Calculated properties

According to DFT-r2SCAN, the (010) face of RuBa$_{2}$O$_{2}$Se$_{2}$ in C2/m, #12 (6.0 Å film) (remark: doubtful) has an E$_{vac}$ − E$_{F}$ of 3.04 eV.
According to PET-MAD-S 1.6 (machine-learned potential), Au$_{3}$CuGa$_{2}$ intermetallic in Pmmn, #59 (remark: without LO-TO splitting) has a highest phonon wavenumber at q = 0 (without LO–TO splitting) of 198 cm^-1.